Calculated properties

trinickel silicide (space group #221), Fe_Ni
functional: RPBE on r2SCAN geometries
remark: not checked against measurements
Fe impurity formation energy, referenced to bulk Fe and bulk Ni: 0.52 eV

Ru2Al3 (space group #139), Si_Al, most favorable crystallographically distinct site, rich conditions limited only by the pure elements or spontaneous vacancies, no other intermetallics or compounds included
functional: PBEsol on r2SCAN geometries
remark: not checked against measurements
solution energy of Si under Ru-rich conditions, relative to bulk Si: -1.55 eV
solution energy of Si under Al-rich conditions, relative to bulk Si: -0.44 eV

niobium disilicide (space group #180), Ag_Si, Δμi ≤ 0 and vacancy E_f ≥ 0 as the only bounds on the rich limits, no limits from other compounds
functional: RPBE on r2SCAN geometries
remark: not checked against measurements
solution energy of Ag under Nb-rich conditions, relative to bulk Ag: 1.35 eV
solution energy of Ag under Si-rich conditions, relative to bulk Ag: 2.14 eV

amorphous CaMgSi2O6, one N2 molecule, at one cell's lowest site, centred 2.09 Å from the nearest atom of the undisturbed glass, closest contact N to O 2.60 Å
functional: r2SCAN on r2SCAN+rVV10 geometries
remark: not checked against measurements; a learned potential made the glass; bonds of the glass change
dissolution energy (referenced to the free gas, negative if favorable): 0.90 eV

an extra Co atom in amorphous GeS2, charge +2, Fermi level at mid-gap, mean over cells' lowest sites
functional: PBEsol on r2SCAN geometries
remark: not checked against measurements; a learned potential made the glass; the guest binds to a flaw of the glass in some cells
formation energy in the Co-rich limit (bulk Co reference): 1.89 eV
solution energy with a gas-phase Co atom as reference: -3.93 eV

tungsten mononitride (space group #221), Pt_N, Δμi ≤ 0 and vacancy E_f ≥ 0 as the only bounds on the rich limits, no limits from other compounds
functional: PBEsol on r2SCAN geometries
remark: not checked against measurements
solution energy of Pt under W-rich conditions, relative to bulk Pt: 3.20 eV
solution energy of Pt under N-rich conditions, relative to bulk Pt: 4.29 eV

TiSi (space group Pnma), Li on Ti's site, rich limits set by the pure elements or spontaneous vacancies, ignoring other compounds
functional: DFT (r2SCAN)
remark: not checked against measurements
solution energy of Li under Ti-rich conditions, relative to bulk Li: 2.13 eV
solution energy of Li under Si-rich conditions, relative to bulk Li: 0.52 eV

dititanium nitride (space group #136), bound B–vacancy pair, with the vacancy on the N site,, vacancy creation plus B insertion beside 6 Ti, B2H6 dissociating to supply B and give off H2, removed N at the pure element's chemical potential
functional: r2SCAN+rVV10 on rescaled r2SCAN geometries
remark: not checked against measurements
solution energy without ZPE correction: 3.34 eV
ZPE-corrected solution energy (ZPE from r2SCAN): 3.01 eV